DFT results

gaseous AlS, name: aluminium monosulfide / binary-encounter-Bethe (BEB) theory on Hartree-Fock orbitals with an ωB97M-V threshold (remark: not checked against measurements) / electron-impact TICS at 10 eV 0.378 Å² / electron-impact TICS at 12 eV 1.56 Å² / electron-impact TICS at 15 eV 3.31 Å² / electron-impact TICS at 20 eV 5.40 Å² / electron-impact TICS at 30 eV 7.45 Å² / electron-impact TICS at 50 eV 8.30 Å²
gaseous ZnMe(SiCl3), name: methyl(trichlorosilyl)zinc / binary-encounter-Bethe (BEB) theory on Hartree-Fock orbitals with an ωB97M-V threshold (remark: not checked against measurements) / electron-impact TICS at 10 eV 0.0776 Å² / electron-impact TICS at 12 eV 0.427 Å² / electron-impact TICS at 15 eV 2.12 Å² / electron-impact TICS at 20 eV 6.37 Å² / electron-impact TICS at 30 eV 12.0 Å² / electron-impact TICS at 50 eV 16.6 Å²
gaseous VO(NH2), name: amidooxovanadium / binary-encounter-Bethe (BEB) theory on Hartree-Fock orbitals with an ωB97M-V threshold (remark: not checked against measurements; its ionization threshold is unsure; Hartree-Fock's electronic state may differ from DFT's) / electron-impact TICS at 10 eV 0.172 Å² / electron-impact TICS at 12 eV 0.463 Å² / electron-impact TICS at 15 eV 1.32 Å² / electron-impact TICS at 20 eV 2.96 Å² / electron-impact TICS at 30 eV 5.17 Å² / electron-impact TICS at 50 eV 7.10 Å²
gaseous WH2Cl, name: chlorodihydridotungsten / binary-encounter-Bethe (BEB) theory on Hartree-Fock orbitals with an ωB97M-V threshold (remark: not checked against measurements; Hartree-Fock's electronic state may differ from DFT's) / electron-impact TICS at 10 eV 0.116 Å² / electron-impact TICS at 12 eV 0.408 Å² / electron-impact TICS at 15 eV 1.63 Å² / electron-impact TICS at 20 eV 4.07 Å² / electron-impact TICS at 30 eV 6.93 Å² / electron-impact TICS at 50 eV 8.89 Å²
gaseous Ag(O2CH), name: (formato)silver / binary-encounter-Bethe (BEB) theory on Hartree-Fock orbitals with an ωB97M-V threshold (remark: not checked against measurements; Hartree-Fock's electronic state may differ from DFT's) / electron-impact TICS at 10 eV 0.0428 Å² / electron-impact TICS at 12 eV 0.427 Å² / electron-impact TICS at 15 eV 1.18 Å² / electron-impact TICS at 20 eV 3.06 Å² / electron-impact TICS at 30 eV 6.06 Å² / electron-impact TICS at 50 eV 8.86 Å²
gaseous SiMe3(nPr), name: trimethyl(propyl)silane / binary-encounter-Bethe (BEB) theory on Hartree-Fock orbitals with an ωB97M-V threshold (remark: not checked against measurements) / electron-impact TICS at 10 eV 0.0213 Å² / electron-impact TICS at 12 eV 0.401 Å² / electron-impact TICS at 15 eV 1.94 Å² / electron-impact TICS at 20 eV 6.67 Å² / electron-impact TICS at 30 eV 13.5 Å² / electron-impact TICS at 50 eV 19.0 Å²
gaseous ZnPh2, name: diphenylzinc / binary-encounter-Bethe (BEB) theory on Hartree-Fock orbitals with an ωB97M-V threshold (remark: not checked against measurements) / electron-impact TICS at 10 eV 0.831 Å² / electron-impact TICS at 12 eV 2.56 Å² / electron-impact TICS at 15 eV 5.53 Å² / electron-impact TICS at 20 eV 11.1 Å² / electron-impact TICS at 30 eV 19.4 Å² / electron-impact TICS at 50 eV 26.4 Å²
gaseous Pt(CO)3, name: tricarbonylplatinum / binary-encounter-Bethe (BEB) theory on Hartree-Fock orbitals with an ωB97M-V threshold (remark: not checked against measurements; Hartree-Fock's electronic state may differ from DFT's) / electron-impact TICS at 10 eV 0.163 Å² / electron-impact TICS at 12 eV 0.697 Å² / electron-impact TICS at 15 eV 1.88 Å² / electron-impact TICS at 20 eV 3.88 Å² / electron-impact TICS at 30 eV 7.98 Å² / electron-impact TICS at 50 eV 11.8 Å²
gaseous MoCl(CO)3, name: tricarbonylchloromolybdenum / binary-encounter-Bethe (BEB) theory on Hartree-Fock orbitals with an ωB97M-V threshold (remark: not checked against measurements; Hartree-Fock's electronic state may differ from DFT's) / electron-impact TICS at 10 eV 0.136 Å² / electron-impact TICS at 12 eV 0.667 Å² / electron-impact TICS at 15 eV 2.02 Å² / electron-impact TICS at 20 eV 4.57 Å² / electron-impact TICS at 30 eV 9.25 Å² / electron-impact TICS at 50 eV 13.5 Å²
gaseous AlO(OH), name: hydroxooxoaluminium / binary-encounter-Bethe (BEB) theory on Hartree-Fock orbitals with an ωB97M-V threshold (remark: not checked against measurements) / electron-impact TICS at 10 eV 0.0201 Å² / electron-impact TICS at 12 eV 0.432 Å² / electron-impact TICS at 15 eV 1.18 Å² / electron-impact TICS at 20 eV 2.48 Å² / electron-impact TICS at 30 eV 4.33 Å² / electron-impact TICS at 50 eV 5.94 Å²
gaseous Zn(dmae)2, name: bis(2-dimethylaminoethoxo)zinc / binary-encounter-Bethe (BEB) theory on Hartree-Fock orbitals with an ωB97M-V threshold (remark: not checked against measurements) / electron-impact TICS at 10 eV 0.255 Å² / electron-impact TICS at 12 eV 1.07 Å² / electron-impact TICS at 15 eV 3.00 Å² / electron-impact TICS at 20 eV 8.56 Å² / electron-impact TICS at 30 eV 17.9 Å² / electron-impact TICS at 50 eV 26.8 Å²
gaseous Hf(CH2Ph)Cl3, name: (benzyl)trichlorohafnium / binary-encounter-Bethe (BEB) theory on Hartree-Fock orbitals with an ωB97M-V threshold (remark: not checked against measurements; Hartree-Fock's electronic state may differ from DFT's) / electron-impact TICS at 10 eV 0.281 Å² / electron-impact TICS at 12 eV 0.983 Å² / electron-impact TICS at 15 eV 3.65 Å² / electron-impact TICS at 20 eV 9.77 Å² / electron-impact TICS at 30 eV 18.3 Å² / electron-impact TICS at 50 eV 25.5 Å²
gaseous Cu(hfac)(vtms), name: (hexafluoroacetylacetonato)(vinyltrimethylsilane)copper / binary-encounter-Bethe (BEB) theory on Hartree-Fock orbitals with an ωB97M-V threshold (remark: not checked against measurements; its ionization threshold is unsure; Hartree-Fock's electronic state may differ from DFT's) / electron-impact TICS at 10 eV 0.152 Å² / electron-impact TICS at 12 eV 0.518 Å² / electron-impact TICS at 15 eV 1.91 Å² / electron-impact TICS at 20 eV 6.54 Å² / electron-impact TICS at 30 eV 16.3 Å² / electron-impact TICS at 50 eV 26.8 Å²
gaseous Si(NH2)4, name: tetraaminosilane / binary-encounter-Bethe (BEB) theory on Hartree-Fock orbitals with an ωB97M-V threshold (remark: not checked against measurements) / electron-impact TICS at 10 eV 0.226 Å² / electron-impact TICS at 12 eV 0.855 Å² / electron-impact TICS at 15 eV 2.12 Å² / electron-impact TICS at 20 eV 4.73 Å² / electron-impact TICS at 30 eV 8.82 Å² / electron-impact TICS at 50 eV 12.4 Å²
gaseous GeH2(GeH3), name: (germyl)dihydridogermanium / binary-encounter-Bethe (BEB) theory on Hartree-Fock orbitals with an ωB97M-V threshold (remark: not checked against measurements) / electron-impact TICS at 10 eV 0.360 Å² / electron-impact TICS at 12 eV 0.870 Å² / electron-impact TICS at 15 eV 2.38 Å² / electron-impact TICS at 20 eV 4.78 Å² / electron-impact TICS at 30 eV 7.73 Å² / electron-impact TICS at 50 eV 9.29 Å²
gaseous InH3(AsH3), name: (arsine)trihydridoindium / binary-encounter-Bethe (BEB) theory on Hartree-Fock orbitals with an ωB97M-V threshold (remark: not checked against measurements) / electron-impact TICS at 10 eV 0.0343 Å² / electron-impact TICS at 12 eV 0.891 Å² / electron-impact TICS at 15 eV 2.33 Å² / electron-impact TICS at 20 eV 4.99 Å² / electron-impact TICS at 30 eV 8.11 Å² / electron-impact TICS at 50 eV 10.3 Å²
gaseous WHCl3, name: trichlorohydridotungsten / binary-encounter-Bethe (BEB) theory on Hartree-Fock orbitals with an ωB97M-V threshold (remark: not checked against measurements; Hartree-Fock's electronic state may differ from DFT's) / electron-impact TICS at 10 eV 0.237 Å² / electron-impact TICS at 12 eV 0.559 Å² / electron-impact TICS at 15 eV 1.63 Å² / electron-impact TICS at 20 eV 5.17 Å² / electron-impact TICS at 30 eV 9.70 Å² / electron-impact TICS at 50 eV 13.2 Å²
gaseous SiMeF2, name: difluoro(methyl)silicon / binary-encounter-Bethe (BEB) theory on Hartree-Fock orbitals with an ωB97M-V threshold (remark: not checked against measurements) / electron-impact TICS at 10 eV 0.121 Å² / electron-impact TICS at 12 eV 0.321 Å² / electron-impact TICS at 15 eV 0.617 Å² / electron-impact TICS at 20 eV 1.71 Å² / electron-impact TICS at 30 eV 4.03 Å² / electron-impact TICS at 50 eV 6.25 Å²
gaseous Si(O)H, name: hydridooxosilicon / binary-encounter-Bethe (BEB) theory on Hartree-Fock orbitals with an ωB97M-V threshold (remark: not checked against measurements) / electron-impact TICS at 10 eV 0.0198 Å² / electron-impact TICS at 12 eV 0.182 Å² / electron-impact TICS at 15 eV 0.710 Å² / electron-impact TICS at 20 eV 1.81 Å² / electron-impact TICS at 30 eV 3.38 Å² / electron-impact TICS at 50 eV 4.62 Å²
gaseous NbOBr2, name: dibromooxoniobium / binary-encounter-Bethe (BEB) theory on Hartree-Fock orbitals with an ωB97M-V threshold (remark: not checked against measurements; Hartree-Fock's electronic state may differ from DFT's) / electron-impact TICS at 10 eV 0.0849 Å² / electron-impact TICS at 12 eV 0.264 Å² / electron-impact TICS at 15 eV 1.97 Å² / electron-impact TICS at 20 eV 5.23 Å² / electron-impact TICS at 30 eV 9.15 Å² / electron-impact TICS at 50 eV 12.1 Å²
gaseous Mg(NH2)(OiPr), name: amido(isopropoxo)magnesium / binary-encounter-Bethe (BEB) theory on Hartree-Fock orbitals with an ωB97M-V threshold (remark: not checked against measurements) / electron-impact TICS at 10 eV 0.177 Å² / electron-impact TICS at 12 eV 0.712 Å² / electron-impact TICS at 15 eV 2.05 Å² / electron-impact TICS at 20 eV 5.28 Å² / electron-impact TICS at 30 eV 9.96 Å² / electron-impact TICS at 50 eV 13.9 Å²
gaseous OsBr3, name: osmium tribromide / binary-encounter-Bethe (BEB) theory on Hartree-Fock orbitals with an ωB97M-V threshold (remark: not checked against measurements; Hartree-Fock's electronic state may differ from DFT's) / electron-impact TICS at 10 eV 0.0785 Å² / electron-impact TICS at 12 eV 0.465 Å² / electron-impact TICS at 15 eV 2.74 Å² / electron-impact TICS at 20 eV 6.84 Å² / electron-impact TICS at 30 eV 11.8 Å² / electron-impact TICS at 50 eV 15.4 Å²
gaseous NiCl2(AsH3), name: (arsine)dichloronickel / binary-encounter-Bethe (BEB) theory on Hartree-Fock orbitals with an ωB97M-V threshold (remark: not checked against measurements; its ionization threshold is unsure; Hartree-Fock's electronic state may differ from DFT's) / electron-impact TICS at 10 eV 0.0110 Å² / electron-impact TICS at 12 eV 0.234 Å² / electron-impact TICS at 15 eV 1.90 Å² / electron-impact TICS at 20 eV 5.20 Å² / electron-impact TICS at 30 eV 9.53 Å² / electron-impact TICS at 50 eV 13.0 Å²
gaseous InH3(NMe3), name: trihydrido(trimethylamine)indium / binary-encounter-Bethe (BEB) theory on Hartree-Fock orbitals with an ωB97M-V threshold (remark: not checked against measurements) / electron-impact TICS at 10 eV 0.184 Å² / electron-impact TICS at 12 eV 1.06 Å² / electron-impact TICS at 15 eV 2.49 Å² / electron-impact TICS at 20 eV 5.68 Å² / electron-impact TICS at 30 eV 10.5 Å² / electron-impact TICS at 50 eV 14.5 Å²